DFT results

hydroxylated anatase TiO2(001), with 4.7 terminal OH per nm², surface Ti atom (bonded to 6 O; 1.5 Å below the adsorbate-free surface's top heavy atom) beside intact adsorbed SiHCl3, coverage 0.78 per nm²
functional: r²SCAN ΔSCF on r²SCAN+rVV10 geometries
remark: its lab check passed, but had no case like this; the real surface's full reconstruction is left out; less sure for a transition metal in a compound
Ti 2p3/2 core-level shift with respect to the substrate line: -0.16 eV
Ti 2p3/2 CLS in the initial-state approximation, relative to the substrate peak: -0.41 eV
relaxation contribution to the Ti 2p3/2 chemical shift with respect to the substrate peak: 0.25 eV

bare TiN(100), Ti atom (in Cl2Ti; bonded to 2 Cl, and to N of the surface) of the adsorbed product of the step TiCl3* → TiCl2* + Cl* (earlier: TiCl4 dissociates at its bond to Cl), coverage 0.86 per nm²
functional: RPBE ΔSCF on r²SCAN+rVV10 geometries
remark: not checked against measurements; the product may have lower forms; less sure for a transition metal in a compound
shift in Ti 2p3/2 core ionisation energy (binding energy plus adsorbate-free surface work function) relative to titanium attached to 4 Cl in TiCl4 gas: -7.74 eV